ZrCr₅MoP₄ [Amm2, orthorhombic] by SevenNet-l3i5 (machine-learned potential) (remark: doubtful: the cell and its end members may not have kept one structure) => alloy formation enthalpy from the P6̄m2 parent compounds ZrCr₆P₄ and ZrMo₆P₄ 0.095 meV/atom